cubic gallium phosphide, gallium on the phosphorus site, charge 0, spin 1, about C3v symmetry, nucleus: P with 4 Ga at 2.36 Å, 7.72 Å from the atom with the most spin, mean of 6 alike by HSE06 hybrid DFT (remark: the ground state is unsure; the isotropic part lacks core polarization) => principal ³¹P hyperfine value (smallest in size) 5.01 MHz, principal ³¹P hyperfine value (middle in size) 5.19 MHz, principal ³¹P hyperfine value (largest in size) 15.5 MHz
MoC in P-6m2, Cd migration by the vacancy mechanism, on Mo's site, paired with a vacancy of Mo by PBEsol on r2SCAN geometries (remark: the same calculation in r2SCAN missed its lab check) => activation energy of diffusion at a fixed vacancy concentration 2.85 eV
acidic In–N hydrolysis (cluster: InCl2(H2O)-NHIn(OH)2(H2O), model for: InN, etchant: aq. H3O⁺), hydrolysis in 1 M etchant with 3 extra explicit solvent waters by ωB97M-V/SMD//B3LYP-D4 (remark: this method missed its lab check; includes the metal's uptake of water; the metal may hold too few waters; forms with a further bridge, which can be much lower, were left out) => Gibbs energy of the reactant complex relative to the separated reactants (25 °C) -63.3 kJ/mol, Gibbs energy of the transition state relative to the separated reactants (In-N breaks and H transfer, 25 °C) 6.3 kJ/mol, Gibbs energy of the product complex relative to the separated reactants (25 °C) -70.8 kJ/mol
amorphous oxide of Ga and Zn in the atomic ratio 2:1, O atom (bonded to 3 Ga; 3.88 Å from the defect) at an O vacancy (charge +2; the missing O was bonded to 2 Ga and 1 Zn; nearest metals Zn at 1.8 Å, Ga at 2.1 Å, Ga at 2.6 Å, Zn at 3.0 Å and Ga at 3.3 Å) by r2SCAN meta-GGA (remark: such values missed their lab check; a learned potential made the glass) => quadrupole coupling C_Q of ¹⁷O 4.73 MHz, field-gradient asymmetry η 0.34
c-indium oxide, cobalt incorporated on the indium sublattice, charge -1, spin 3/2, on the In site with 6 O at a mean 2.19 Å, about C2 symmetry, nucleus: Co with 6 O at 2.09 to 2.24 Å, part of the defect and with the most spin by PBEsol on HSE06 geometries (remark: transition-metal guests' couplings missed their lab check; the orbital term is left out, and may be large) => isotropic ⁵⁹Co hyperfine coupling a -136 MHz, axial ⁵⁹Co hyperfine coupling b (A∥ = a + 2b) -14.2 MHz
C on Si's site with added H near the interface of nitrided SiO2 on the polar faces of 4H-SiC, Si-face 4H-SiC(0001)/nitrided SiO2 interface 1, 0.7 Å on the 4H-SiC side by r2SCAN meta-GGA (remark: one site in one model; the passivant doesn't stay bonded at the defect; this method missed its lab check) => N-H bond length (charge state 0) 1.009 Å, harmonic N-H stretch wavenumber (charge state 0) 3590 cm-1, anharmonic N-H stretch wavenumber (charge state 0) 3448 cm-1, harmonic N-D stretch wavenumber (charge state 0) 2623 cm-1, anharmonic N-D stretch wavenumber (charge state 0) 2547 cm-1
amorphous In-Ga oxide (In:Ga = 1:1), O atom (bonded to 2 In and 1 Ga; to 2 In and 2 Ga without the defect; 1.82 Å from the defect) at an O vacancy with one H 3.0 Å away (charge +1; as H on metal; the missing O was bonded to 2 In and 2 Ga; the metals nearest to the vacant site are In at 2.2 Å, Ga at 2.4 Å, Ga at 2.4 Å, In at 2.8 Å and Ga at 3.4 Å) by HSE06 on r2SCAN geometries (remark: such values missed their lab check; a learned potential made the glass) => quadrupole coupling C_Q of ¹⁷O 5.83 MHz
antiparallel 2L MgCl2 at the AbC AcB → AbC BaC sliding midpoint, stacking sequence read from the bottom up, capital letters denote anions by HSE06-D3(BJ) on r2SCAN+rVV10 geometries (remark: not checked against measurements; sensitive to the layer spacing, which this method didn't relax) => energy relative to AbC AcB stacking 10.43 meV per unit cell
the Si adatom on Si-terminated C11b MoSi2(101), ideal cut, lowest-energy termination by RPBE + transition-state theory with r2SCAN vibrations (remark: the same calculation in r2SCAN missed its lab check on pure metals' adatoms; this ideal face wouldn't be stable in equilibrium) => log10 of the defect's own diffusion coefficient in cm²/s at 300 °C (across [010]) -6.5
amorphous InGaZnO4 with 6.9 OH per nm², Zr atom (in Cl2Zr; bonded to 2 Cl, and to 3 O of the surface) of the adsorbed product of the step O-H* + O-ZrCl3* → (O)2ZrCl2* + HCl (earlier: ZrCl4 binds at O-H and loses Cl as HCl), coverage 0.86 per nm² by r2SCAN ΔSCF on r2SCAN+rVV10 geometries (remark: not checked against measurements; one small patch, and a learned potential made the glass; the surface is metastable, as it has a lower form; the product may have lower forms; less sure for a transition metal in a compound) => core-level Zr 3d5/2 binding-energy shift (relative to Zr bonded to 4 Cl in gaseous ZrCl4) -3.47 eV, initial-state part of the Zr 3d5/2 shift (relative to Zr bonded to 4 Cl in gaseous ZrCl4) -2.51 eV, final-state (screening) part of the Zr 3d5/2 shift (relative to Zr bonded to 4 Cl in gaseous ZrCl4) -0.96 eV
amorphous oxide of In and Zn in the atomic ratio 2:1, O atom (bonded to 2 In and 2 Zn at 1.95 to 2.26 Å), non-defective cell, melt-quench realization 3 by r2SCAN with semicore states (remark: such values missed their lab check; a learned potential made the glass; the sign means little, as η is near 1) => quadrupole coupling C_Q of ¹⁷O 2.80 MHz
isolated slab with 6 metal-atom layers built from bulk P21/c ZrO2 in the (-111) orientation, clean surfaces, 1 substitutional Hf for Zr in a 44 Å² lateral cell, dopants in the second cation layer by r2SCAN+rVV10 (remark: this method missed its lab check) => segregation energy from the film's middle (negative if favorable) -0.007 eV per Hf
the aqueous conversion of [MgBr(H2O)5]⁺ (octahedral, singlet) to [MgBr(H2O)4]⁺ (trigonal bipyramidal, singlet), balanced by liquid water by r2SCAN-D4/SMD//B3LYP-D4 with no outer waters (remark: not checked against measurements) => standard Gibbs energy change at 25 °C 15.1 kJ/mol
the gas-phase dissociative ionization e⁻ + InMe2(iPr-amd) → InMe2 + iPr-amd⁺ (rearranged) + 2 e⁻, iPr-amd: N,N'-diisopropylacetamidinato by PBE0-D3(BJ)//ωB97X-D3(BJ) (remark: not checked against measurements) => thermochemical threshold energy at 0 K 9.19 eV
TaF5/Si-terminated TaSi2(10-12) with an I precoverage of 6.5 nm⁻², surface cell area 1.53 nm² by optB88-vdW//rev-vdW-DF2 (remark: the same calculation in rev-vdW-DF2 missed its lab check on clean surfaces; the surface itself rearranges; an adsorbed state may be short-lived; the search may have missed a lower arrangement of the layer; it binds differently on the clean surface) => change in adsorption energy from the clean surface (positive if weaker) 0.25 eV
polar o-phase (Pca21) Hf0.5Zr0.5O2(001) with ZrN(110) top and bottom contacts shorted together, thickness: 8 cation planes, alloy: ordered, electrodes: ZrN (B1) strained to the film, model: abrupt single-domain, P reference: cubic fluorite by r2SCAN+rVV10 (remark: this method missed its lab check; the electrode is strained by up to 6.4%; an electrode reconstructed; includes any change in the interface's bonding) => change in the electron barrier on polarization switching (pointing away from the electrode minus toward it) 0.26 eV, effective screening length 0.022 Å
rhenium (Re) in #194, freestanding [2-1-10]-oriented nanowire, 0.97 nm in diameter,, 14 atoms per unit cell by PBEsol on rescaled r2SCAN geometries (remark: this method missed its lab check on elements' work functions) => work function 4.73 eV
one carbon atom introduced into the amorphous MoN structure, in one cell, at the highest saddle of the easiest endless path, with nearby atoms Mo 1.91, N 1.95, Mo 2.07, Mo 2.22 Å away, without zero-point energy by r2SCAN meta-GGA (remark: not checked against measurements; the glass itself settled at a saddle, which makes this unsure; for H in metallic glasses such barriers are mostly above the measured ones; a learned potential made the glass) => activation energy of permeation (per atom, from diamond) 2.84 eV, activation energy of diffusion 2.94 eV
amorphous mixed oxide of indium, gallium and zinc in the atomic proportions 3:2:1, In atom (bonded to 5 O; to 6 O without the defect; 2.28 Å from the defect) at an O vacancy (charge +2; the missing O was bonded to 3 In; nearest metals In at 2.0 Å, In at 2.3 Å, In at 2.4 Å, Ga at 3.1 Å and Ga at 3.4 Å) by HSE06 on r2SCAN geometries (remark: such values missed their lab check, which had only other elements; a learned potential made the glass) => quadrupole coupling C_Q of ¹¹⁵In -203 MHz
reaction ZrCp2Cl* → ZrCp2* + Cl* on Al-terminated D023-ZrAl3(110) by RPBE//rev-vdW-DF2 (remark: the barrier may be far too high, as the path may not begin at the reactant's lowest pose) => activation barrier from the adsorbed reactant 1.09 eV
reaction Ti(N(CH3)2)4* → Ti(CH3NCH2)(N(CH3)2)3* + H* on Si-terminated C54-TiSi2(111) precovered with 13.2 H per nm², surface cell area 1.82 nm² by rev-vdW-DF2 (remark: this method missed its lab check on clean surfaces' barriers; the layer has a lower arrangement that the search missed; the surface itself rearranges; counts from the reactant's rearranged layer; the search may have missed a lower arrangement of the layer; may include a further rebuilding of the surface) => energy of the transition state less that on the clean surface, both relative to the gas 0.19 eV
amorphous mixed oxide of indium, gallium and zinc in the atomic proportions 1:1:2, O atom (of a hydroxyl; neighbours Ga at 1.87 Å (which has 4 O), Zn at 1.94 Å (4 O); H at 1.002 Å; 1.0 Å from the defect) at interstitial H (charge -1; as a hydroxyl; nearest metals Ga at 2.3 Å, Zn at 2.4 Å, In at 3.0 Å, Ga at 3.1 Å and In at 3.1 Å) by HSE06 on r2SCAN geometries (remark: such values missed their lab check; a learned potential made the glass; it may ionize in a larger cell; metals trap two of the electrons, and in HSE06 such forms are almost never as stable as charge +1) => quadrupole coupling C_Q of ¹⁷O 7.30 MHz, field-gradient asymmetry η 0.32
bare Al(111), band of the symmetric Ru-Al stretch of Al bonded to eight Al and Ru (mixed with the motion of the slab's own bonds; one mode per cell) at the reacting site after the step RuCp2 → Ru(C5H5)* + C5H5*, 1.1 nm² cell by DFT (PBEsol) (remark: not checked against measurements; the product may have lower forms; less sure, as it couples to atoms that were held) => infrared intensity (per cell, field normal to the surface) 0.3 km/mol
monoclinic ZrO2 in P21/c, Sc on Zr's site next to Ta on Zr's site, in its lowest form at each charge by DD-r2SCAN (remark: the supercell may bias an open shell's anisotropy; not checked against measurements) => lowest principal value of the elastic dipole (positive if it expands the crystal) (charge -1, Fermi level at the valence band top) -6.8 eV, middle principal value of the elastic dipole (positive if it expands the crystal) (charge -1, Fermi level at the valence band top) -4.3 eV, highest principal value of the elastic dipole (positive if it expands the crystal) (charge -1, Fermi level at the valence band top) 0.7 eV
amorphous oxide of Ga and Zn in the atomic ratio 1:2, O atom (bonded to 1 Ga and 3 Zn at 1.84 to 2.09 Å) (the lower in coupling of 2 such), non-defective cell, melt-quench realization 3 by LAK on r2SCAN geometries (remark: such values missed their lab check; a learned potential made the glass; the sign means little, as η is near 1) => quadrupole coupling C_Q of ¹⁷O 2.01 MHz
alpha-alumina, complex formed by hafnium incorporated on the aluminum sublattice and magnesium incorporated on the aluminum sublattice, charge +1, spin 1/2, about C1 symmetry, nucleus: O with 3 Al at 1.86 to 1.95 Å and 1 Mg at 2.10 Å, 2.71 Å from the atom with the most spin by HSE06 hybrid DFT => isotropic ¹⁷O hyperfine coupling a -2.88 MHz, axial ¹⁷O hyperfine coupling b (A∥ = a + 2b) -4.00 MHz, quadrupole coupling eQVzz/h of ¹⁷O 2.95 MHz, field-gradient asymmetry η 0.18, net spin on the atom (in its Voronoi cell) 0.021 electrons, net s spin on the atom (in its PAW sphere) 0.001 electrons
amorphous oxide of In and Zn in the atomic ratio 1:3, Zn atom (bonded to 5 O; to 4 O without the defect; 3.95 Å from the defect) at an O vacancy holding two H (charge 0; as two H on metals; the missing O was bonded to 1 In and 3 Zn; nearest metals In at 2.0 Å, Zn at 2.1 Å, Zn at 2.1 Å, Zn at 2.3 Å and In at 3.3 Å) by HSE06 on r2SCAN geometries (remark: such values missed their lab check; a learned potential made the glass) => quadrupole coupling C_Q of ⁶⁷Zn -22.3 MHz
HBr/ScSi(010) (Sc/Si-terminated, axis convention c < a < b) by r2SCAN+rVV10//rev-vdW-DF2 (remark: the same calculation in rev-vdW-DF2 missed its lab check on binding energies; some starts fell apart, so it may be short-lived) => harmonic free energy of adsorption at 10 Pa (200 °C) 0.57 eV, harmonic free energy of adsorption at 10 Pa (300 °C) 0.78 eV, harmonic free energy of adsorption at 10 Pa (400 °C) 0.98 eV
TiSi(210) slab with one Mo atom substituted at the Si site 0.7 Å below its Si/Ti-terminated surface, lattice parameters b < c < a by rev-vdW-DF2 => height of Mo above the clean surface's top atoms -0.53 Å, displacement of Mo from the lattice site 0.15 Å, distance from Mo to the nearest Ti 2.41 Å, distance from Mo to the nearest Si 2.52 Å, Bader charge of Mo -0.81 e, largest displacement of a host atom 0.14 Å
Hf_Mo near the a-HfO2/monolayer MoS2 interface, 3.0 Å into the 2D MoS2 monolayer from interface 2, 6 S nearest neighbours by HSE06+D3(BJ) (remark: one site in one model) => vertical level above valence band of monolayer MoS2 (charge -1 to -2) 1.38 eV, relaxation energy after the vertical transition (charge -1 to -2) 0.21 eV, vertical level above valence band of monolayer MoS2 (charge -2 to -1) 1.00 eV, relaxation energy after the vertical transition (charge -2 to -1) 0.16 eV, mass-weighted displacement ΔQ between the charge states (-1/-2) 1.3 amu^½ Å
dititanium nitride (Ti2N) in #136, Cd in solid solution, chemical-potential range limited by precipitation of the pure elements or by vacancies forming spontaneously, without other compounds as competing phases by RPBE on r2SCAN geometries (remark: the same calculation in r2SCAN missed its lab check; this route is in doubt) => equilibrium activation energy of diffusion by Ti vacancies, from its most stable site (Ti-rich) 4.72 eV, equilibrium activation energy of diffusion by Ti vacancies, from its most stable site (N-rich) 2.95 eV
amorphous As2Se3, reaction As-Se + HCl → As-Cl + H-Se of one molecule with one As-Se bond, at one 2.42 Å bond picked for a low transition state, with the attacked As bonded to 3 Se, and the leaving Se to 2 As at an angle of 105° to the bond, with the molecule beside it, before it reacts by r2SCAN+rVV10 (remark: a learned potential made the glass) => distance from the attacked As to the leaving Se 2.43 Å, distance from the attacked As to the molecule's Cl 3.23 Å, distance from the molecule's Cl to the transferred H 1.36 Å, distance from the leaving Se to the transferred H 4.80 Å